First-principles data

When HfTi2N (201) [No. 12] is calculated with r2SCAN, the surface energy is 2.08 J/m2.
We ran r2SCAN+rVV10 on CuMgAuSiTe4 (101) [No. 82] (remark: perhaps lowered by a distortion) and found that its surface energy is 0.42 J/m2.
We ran r2SCAN+DMFT at 600 K with a fixed double counting, paramagnetic, from the conductivity under 0.5 eV on Mn4Fe2Ga3 [No. 139] (double counting: fixed, bands: r2scan, kelvin: 600, wavelength: 5000) and found that its plasma energy of the conductivity under 0.5 eV by DMFT is 3.79 eV.
We ran optB86b-vdW on Ag4SnSe5 [No. 87] and found that its volume is 21.5 Å³/atom.
We ran r2SCAN on AuCu3-type YbSn3 and found that its shear modulus is 27 GPa and its Young's modulus is 70 GPa.
We ran PBEsol on Y3GeN [P4/mbm] and found that its density is 5.78 g/cm³, its energy above competing phases is 85 meV/atom and its states at Fermi level is 0.81 per eV per atom.
We ran r2SCANh on Al5Sb3Te3 [No. 25] and found that its static permittivity is 10.0.
We ran r2SCAN on Na3OI [No. 221] and found that its net moment is 0.00 μB/atom.